compound; space group; system; theory; remark; result; experimental value
Si3CGe2; I-4m2; (100) surface, 7.2 Å film; DFT (PBEsol); -; electron work function 4.73 eV; -
rutile (TiO₂); -; (100) surface, 11.5 Å film; DFT (PBEsol); -; surface energy per unit area 0.85 J m⁻²; TiO2 (rutile, P42/mnm): mean surface energy 2.2 J/m² (surface enthalpy)
anti-ThCr2Si2-type BiLa₂O₂; -; (100) surface, 4.1 Å film; DFT (PBE); -; "mean nearest-neighbour distance 2.516 Å; z_max − z_min of the slab's atomic positions 3.790 Å; minimum distance between any two atoms 2.278 Å"; -
Li₄C₂PN₃; Amm2, no. 38; -; DFT (PBEsol); -; "cell parameter a 5.689 Å; b lattice parameter 5.631 Å; c-axis length 8.967 Å; calculated density 1.442 g/cm^3; mean nearest-neighbour distance 1.607 Å; minimum distance between any two atoms 1.218 Å"; -
tetragonal Ni₂BaAs₂; -; -; DFT (PBE); -; density of states within about 0.2 eV of the Fermi energy 0.761 states/eV per atom; -
Si₂GeC; P6₃mc, no. 186; point defect As_C, 1 in 8; DFT (r2SCAN); -; substitution energy E_sub -0.47 eV; -
SnZn₂GeO₆; R3, no. 146; point defect Ge_Sn×, 40-atom cell, from the pure elements; DFT (PBEsol); doubtful: it includes the strain energy of another functional's geometry; E_form -1.03 eV; -
akimotoite (MgSiO3); R-3; (0001) surface, 9.1 Å film; rigid-ion Morse (force field); -; surface energy per unit area 1.51 J m⁻²; -
HfTiO4; I-4m2; -; HSE03; -; calculated lowest direct bandgap 3.733 eV; -
GeSiO4; Pmn21; (100) surface, 8.3 Å film; DFT-LDA; doubtful: it includes the strain energy of another functional's geometry; surface energy per unit area 2.63 J m⁻²; -
Al₂Nb₃Ti₃C₄; P3m1, no. 156; -; PET-OMAD-S (machine-learned potential); -; "elastic modulus C44 126.0 GPa; Hill-averaged Poisson ratio 0.220"; -
Al₄ZnNi; I422, no. 97; point defect Mn_Ni, 1 in 4; DFT (PBEsol); -; substitution energy E_sub 1.03 eV; -